DFT results

crystal & symmetry & case & method & remark & result \\
\hline
hexagonal Ni$_{2}$GeSb & P$\bar{6}$m2 & - & r2SCAN+rVV10 & doubtful & density of states N(E) averaged over approximately E$_{F}$ ± 0.2 eV 0.476 states/eV per atom \\
MgSnO3 & P21/m & -2.4% uniaxial strain along [010] & BEEF-vdW & - & volume 13.5 Å^3/atom \\
Ta3MoAl2C2 & P3m1 & - & r2SCAN & - & density of states N(E) averaged over approximately E$_{F}$ ± 0.2 eV 0.324 states/eV per atom \\
rhombohedral Ge$_{3}$Sn & R3m & - & r2SCAN & - & theoretical density 5.403 g/cm³; mean NN distance 2.510 Å; lattice parameter a 4.180 Å; unit-cell edge length c 20.51 Å; Sn-site bond length averaged over the 4 nearest neighbours 2.611 Å \\
tetragonal B$_{3}$As$_{2}$Sb & I$\bar{4}$m2 & +1% (001) biaxial strain & r2SCAN & - & lattice parameter a 3.530 Å; unit-cell edge length c 14.80 Å; theoretical density 5.476 g/cm³; mean NN distance 2.133 Å; shortest center-to-vertex distance in the As coordination polyhedron 2.111 Å; maximum first-shell As–neighbour separation r$_{max}$ 2.119 Å \\
rock-salt YSb & Fm-3m & - & WC & - & density of states N(E) averaged over approximately E$_{F}$ ± 0.4 eV 0.150 states/eV per atom \\
hexagonal Mg$_{2}$LaHgP$_{3}$ & P6$_{3}$/mmc & - & HSE06 & - & second-order elastic constant C$_{13}$ 30.23 GPa; second-order elastic constant C$_{33}$ 109.4 GPa; second-order elastic constant C$_{44}$ 24.59 GPa; ν (Hill average) 0.275; longitudinal sound velocity v$_{l}$ (polycrystalline) 4.878 km/s; polycrystalline transverse sound velocity 2.719 km/s \\
HfZr3C4 & I4/mmm & - & optB88-vdW & - & computed electronic band gap 0.00 eV \\